DFT results

- AuRhMg4 [C2/m], Mössbauer signal from 197Au nuclei: r2SCAN meta-GGA Au quadrupole splitting 0.98 mm/s, zz component of the Au electric-field-gradient tensor in its principal axis system 8.68 ×10²¹ V/m², electric field gradient asymmetry η at the gold nucleus 0.63
- In3IrSr [P21/m], Mössbauer signal from 193Ir nuclei: r2SCAN meta-GGA Ir quadrupole splitting 0.96 mm/s, zz component of the Ir electric-field-gradient tensor in its principal axis system 6.24 ×10²¹ V/m², electric field gradient asymmetry η at the iridium nucleus 0.13
- Ti5Ru4Ir [P4/mmm], 193Ir Mössbauer spectrum: r2SCAN meta-GGA Ir quadrupole splitting -1.87 mm/s, zz component of the Ir electric-field-gradient tensor in its principal axis system -12.1 ×10²¹ V/m², electric field gradient asymmetry η at the iridium nucleus 0.00
- IrPt4Zn5 [P4/mmm], 193Ir Mössbauer spectrum: r2SCAN meta-GGA Ir quadrupole splitting 1.81 mm/s, zz component of the Ir electric-field-gradient tensor in its principal axis system 11.7 ×10²¹ V/m², electric field gradient asymmetry η at the iridium nucleus 0.00
- Zr6AuAl [P4/mmm], 197Au Mössbauer spectrum: r2SCAN meta-GGA Au quadrupole splitting 0.11 mm/s, zz component of the Au electric-field-gradient tensor in its principal axis system 1.02 ×10²¹ V/m², electric field gradient asymmetry η at the gold nucleus 0.00
- IrRhSrAs2 [I-4m2], Mössbauer signal from 193Ir nuclei: r2SCAN meta-GGA Ir quadrupole splitting 0.41 mm/s, zz component of the Ir electric-field-gradient tensor in its principal axis system 2.67 ×10²¹ V/m², electric field gradient asymmetry η at the iridium nucleus 0.00
- La2AuInTe5 [Cmc21], 197Au Mössbauer spectrum: r²SCAN+rVV10 Au quadrupole splitting 2.88 mm/s, zz component of the Au electric-field-gradient tensor in its principal axis system 27.0 ×10²¹ V/m², electric field gradient asymmetry η at the gold nucleus 0.19
- Al3IrMg2 [P63/mmc], Mössbauer signal from 193Ir nuclei: r2SCAN meta-GGA Ir quadrupole splitting -2.96 mm/s, zz component of the Ir electric-field-gradient tensor in its principal axis system -19.2 ×10²¹ V/m², electric field gradient asymmetry η at the iridium nucleus 0.00